{"compound": "amorphous In-Zn mixed oxide with a molar In-to-Zn ratio of 2:1", "system": "In atom (bonded to 6 O; 3.79 Å from the defect) at an O vacancy holding one H (charge +1; as H on metal; the missing O was bonded to 4 In; nearest metals In at 1.9 Å, In at 2.1 Å, In at 2.4 Å, In at 2.6 Å and In at 3.3 Å)", "method": "HSE06 on r²SCAN geometries", "remark": "such values missed their lab check, which had only other elements; a learned potential made the glass", "quadrupole coupling C_Q of ¹¹⁵In [MHz]": 215}
{"compound": "amorphous InGaZnO_x (In/Ga/Zn molar ratio 3/2/1)", "system": "In atom (bonded to 5 O; to 6 O without the defect; 2.19 Å from the defect) at an O vacancy with one H 2.8 Å away (charge -1; as H on metal; the missing O was bonded to 4 In; the metals nearest to the vacant site are In at 1.7 Å, In at 2.0 Å, In at 2.2 Å, In at 2.4 Å and Ga at 3.4 Å)", "method": "LAK on r²SCAN geometries", "remark": "such values missed their lab check, which had only other elements; a learned potential made the glass; it may ionize in a larger cell; metals trap two of the electrons, and in HSE06 such forms are almost never as stable as charge +1", "quadrupole coupling C_Q of ¹¹⁵In [MHz]": 322}